At the DFT (PBEsol) level, the (010) surface of Ca6AgGa5 [Cmmm] (15.3 Å film) (remark: doubtful: the cells may differ in a second way, such as a distortion that only some of them made, so their differences needn't come from the stated change) shows a surface energy σ of 0.8 J/m².
At the DFT (LDA) level, a 2D form of MnGeTe₃ [R3̄] (layer number N = 1) shows a density of states within about 0.2 eV of the Fermi energy of 0.590 states/eV per atom, a DOS spin polarization near E_F of 78.49 % and a largest local magnetic moment (spin contribution) of 4.242 μ_B.
According to hybrid DFT (HSE06), HfTiGe₂O₈ [Pmmm] has a computed largest E_g near the Fermi energy of 2.990 eV and a computed highest occupied to lowest unoccupied eigenvalue gap of 2.990 eV.
According to MS-B86bl, a 2D form of PtPdTe₃Se [P3m1] (layer number N = 1) (remark: doubtful: it includes the strain energy of another functional's geometry) has a formation enthalpy of -0.4 eV per atom.
According to hybrid DFT (HSE06), a (110) surface slab of ZrAuZn₂ (t ≈ 9 Å, outermost Zn atoms replaced with Cd) has a density of states within about 0.2 eV of the Fermi energy of 0.404 states/eV per atom.
At the hybrid DFT (HSE06) level, the (110) surface of SnGe3 [Pmm2] (3.5 Å film, hydrogen-capped) (remark: doubtful: it includes the strain energy of another functional's geometry) shows an excess energy per unit surface area vs. the bulk and free H₂ molecules of 0.405 J/m².
At the DFT (PBEsol) level, Co₃PtNi₂ [C2/m] shows a polycrystalline longitudinal elastic wave velocity v_l of 5.758 km s⁻¹, a transverse sound velocity v_t of the polycrystalline aggregate of 3.110 km s⁻¹ and an elastic-constant Debye temperature T_D of 460.1 K.
According to PET-OMat-S (machine-learned potential), Ga substituting for Cu (site 2 of 2) in famatinite (Cu₃SbS₄) (substitution level 1/12) has a substitution energy E_sub of -0.3 eV.
At the hybrid DFT (HSE06) level, a neutral Sb vacancy (next to 4 Al) in GaAl4P2Sb3 [Imm2] (30-atom cell) shows a computed highest occupied to lowest unoccupied eigenvalue gap of 0.460 eV, a net μ_spin per cell of 1 μ_B and a largest local magnetic moment (spin contribution) of 0.196 μ_B.
At the HSE12 level, Y₂Se₂Te [Immm] shows a volume per atom of 32 Å^3/atom.
According to DFT (r2SCAN), a neutral missing Pd atom (site 3 of 5) in CrPd₁₄Te [P4/mmm] (32-atom supercell) has a density of states within about 0.4 eV of the Fermi energy of 1.188 states/eV per atom, a DOS spin polarization near E_F of 23.98 % and a largest local magnetic moment (spin contribution) of 3.581 μ_B.
According to DFT (r2SCAN), S substituting for I (2-fold site) in a sheet of PdTeI₂ (6.25% S-doped) has a thickness d from the bottommost to the topmost atom of 7.409 Å, an average bond length at the dopant site (2 nearest neighbors) of 2.503 Å and a per-atom area change ΔA/A_0 of -0.841 %.